First-principles data

formula; symmetry; functional; result
Ti6PtBi; Pm-3; DFT-r2SCAN; "states at the Fermi level per eV per atom of its element (Ti 3d) 0.81; states at the Fermi level per eV per atom of its element (Pt 5d) 0.11; states at the Fermi level per eV per atom of its element (Bi 6s) 0.011; states at the Fermi level per eV per atom of its element (Bi 6p) 0.089"
orthorhombic La₅NiGa₂; Pbam; DFT-r2SCAN; "mean Bader basin volume (La) 27.3 Å³; mean Bader basin volume (Ni) 27.6 Å³; mean Bader basin volume (Ga) 34.2 Å³"
orthorhombic ordered Ba₁.₅Sr₀.₅Si; Pmc2₁; r2SCAN shifted to the HSE06 gap; "calculated onset above band gap 0.06 eV; onset of direct absorption at 10 per μm 1.30 eV; direct absorption at 589 nm 63 per μm; efficiency of an ideal solar cell 0.5 μm thick by direct absorption 17.5 %"
Heusler LiPd2Ge; Fm-3m; DFT-r2SCAN; "permittivity at 633 nm (ε1) -6.6; permittivity at 633 nm (ε2) 5.3"